Calculated properties

TiPt₂O₆ [P4₂/mnm] was studied in r2SCAN+U, where its average linear thermal expansion coefficient at 300 K from r2SCAN+U in the full quasi-harmonic approximation equals 3.3 10⁻⁶/K, its fraction of the positive contribution to thermal expansion canceled by modes with negative Grüneisen parameters at 300 K (r2SCAN+U) equals 10 % and its r2SCAN+U lattice thermal conductivity divided by linear CTE at 300 K equals 9.16 MW/m.
VLi₂O₃ [C2/m] was studied in r2SCAN+U, where its average linear thermal expansion coefficient at 300 K from r2SCAN+U in the full quasi-harmonic approximation equals 20.7 10⁻⁶/K, its fraction of the positive contribution to thermal expansion canceled by modes with negative Grüneisen parameters at 300 K (r2SCAN+U) equals 0.00 % and its mismatch between 17 × 10⁻⁶/K and the mean linear thermal expansion at 300 K by r2SCAN+U equals 1.7 10⁻⁶/K.
Within r2SCAN+U, Fe₃Be₄Zn₅Si₆O₂₄ [P1] is found to have an average linear thermal expansion coefficient at 300 K from r2SCAN+U in the full quasi-harmonic approximation of 2.2 10⁻⁶/K, a fraction of the positive contribution to thermal expansion canceled by modes with negative Grüneisen parameters at 300 K (r2SCAN+U) of 32 % and a thermoelastic relaxation strength ΔTE (r2SCAN+U, T = 300 K) of 0.73 parts per thousand.
TiMnO₄ [Cmmm] was studied in r2SCAN+U, where its average linear thermal expansion coefficient at 300 K from r2SCAN+U in the full quasi-harmonic approximation equals 5.9 10⁻⁶/K, its fraction of the positive contribution to thermal expansion canceled by modes with negative Grüneisen parameters at 300 K (r2SCAN+U) equals 2 % and its r2SCAN+U lattice thermal conductivity divided by linear CTE at 300 K equals 3.92 MW/m.
Within r2SCAN+U, MnMgO₂ [R-3m] is found to have an average linear thermal expansion coefficient at 300 K from r2SCAN+U in the full quasi-harmonic approximation of 12.1 10⁻⁶/K and a fraction of the positive contribution to thermal expansion canceled by modes with negative Grüneisen parameters at 300 K (r2SCAN+U) of 0.00 %.
Within r2SCAN+U, Mn₂SrO₃ [Immm] is found to have an average linear thermal expansion coefficient at 300 K from r2SCAN+U in the full quasi-harmonic approximation of 14.9 10⁻⁶/K and a fraction of the positive contribution to thermal expansion canceled by modes with negative Grüneisen parameters at 300 K (r2SCAN+U) of 0.00 %.
Fe₂BeZnSi₂O₈ [R3] was studied in r2SCAN+U, where its average linear thermal expansion coefficient at 300 K from r2SCAN+U in the full quasi-harmonic approximation equals 1.5 10⁻⁶/K, its fraction of the positive contribution to thermal expansion canceled by modes with negative Grüneisen parameters at 300 K (r2SCAN+U) equals 51 % and its thermoelastic relaxation strength ΔTE (r2SCAN+U, T = 300 K) equals 0.35 parts per thousand.
Within r2SCAN+U, TiMn₂O₆ [P-31m] is found to have an average linear thermal expansion coefficient at 300 K from r2SCAN+U in the full quasi-harmonic approximation of 6.3 10⁻⁶/K, a fraction of the positive contribution to thermal expansion canceled by modes with negative Grüneisen parameters at 300 K (r2SCAN+U) of 0.00 % and a r2SCAN+U lattice thermal conductivity divided by linear CTE at 300 K of 2.63 MW/m.
6H-MoCr₂Ba₃O₉ was studied in r2SCAN+U, where its average linear thermal expansion coefficient at 300 K from r2SCAN+U in the full quasi-harmonic approximation equals 10.3 10⁻⁶/K and its fraction of the positive contribution to thermal expansion canceled by modes with negative Grüneisen parameters at 300 K (r2SCAN+U) equals 0.00 %.
Within r2SCAN+U, 2H-AlCuO₂ [P6₃/mmc] is found to have an average linear thermal expansion coefficient at 300 K from r2SCAN+U in the full quasi-harmonic approximation of 6.5 10⁻⁶/K, a fraction of the positive contribution to thermal expansion canceled by modes with negative Grüneisen parameters at 300 K (r2SCAN+U) of 3 %, a lowest linear thermal expansivity αL in any direction at 300 K computed with r2SCAN+U of 2.2 10⁻⁶/K and a highest linear CTE in any direction (r2SCAN+U, 300 K) of 8.4 10⁻⁶/K. Experiment gives AlCuO2 (delafossite, R-3m) a linear thermal expansion coefficient of 4.1 10⁻⁶/K (along c).
Within r2SCAN+U, Ta₂TiO₆ [P4₂/mnm] is found to have an average linear thermal expansion coefficient at 300 K from r2SCAN+U in the full quasi-harmonic approximation of 3.0 10⁻⁶/K, a fraction of the positive contribution to thermal expansion canceled by modes with negative Grüneisen parameters at 300 K (r2SCAN+U) of 15 % and a r2SCAN+U lattice thermal conductivity divided by linear CTE at 300 K of 2.72 MW/m.
Within r2SCAN+U, orthorhombic WO₂ [Pnma] is found to have an average linear thermal expansion coefficient at 300 K from r2SCAN+U in the full quasi-harmonic approximation of 3.9 10⁻⁶/K and a fraction of the positive contribution to thermal expansion canceled by modes with negative Grüneisen parameters at 300 K (r2SCAN+U) of 0.00 %. When WO2 (P21/c) is measured, the linear thermal expansion coefficient is 2.6 10⁻⁶/K (293 K).